| compound | system | method | remark | result |
|---|---|---|---|---|
| a shorted capacitor of wurtzite Al0.67Sc0.33N (0001) on Pt(111) and under W(110) | 8 cation planes thick, ordered alloy with zigzag chains of the rarer cation, fcc Pt and bcc W strained to fit the film, abrupt single-domain model, polarized away from the top interface | r2SCAN+rVV10 | not checked against measurements; an electrode reconstructed | out-of-plane zero-field polarization of the structure in the film's middle (counted from the layered hexagonal structure) 112.6 μC/cm²; electric displacement field in the film's middle 116.1 μC/cm²; out-of-plane strain in the film's middle (relative to the bulk at the same in-plane lattice) 0.7 % |
| short-circuited CoAl/PbTiO3/CoAl (001) heterostructure with Co-terminated CoAl and with PbTiO3 in the tetragonal P4mm phase | 16 cation planes thick, ending in TiO2 below and PbO above, CsCl-type CoAl strained to fit the film, abrupt single-domain model, polarized away from the top interface | r2SCAN+rVV10 | not checked against measurements; carriers spilled into the film in r2SCAN+rVV10, so barriers and fields reflect a pinned band edge, not the interface | out-of-plane zero-field polarization of the structure in the film's middle 77.7 μC/cm² |